First-principles data

According to r2SCAN+rVV10, KNaTl2Se4 in I422 has a formation energy of -0.73 eV per atom.
According to r2SCAN, CaIrAs in P2$_1$3 has a formation energy of -0.85 eV per atom.
According to r2SCAN, BaSmO(BO₃) in P-6m2 has a formation energy of -3.26 eV per atom.
According to HSE06, AgNbCl6 in C2 has a computed band gap of 2.15 eV.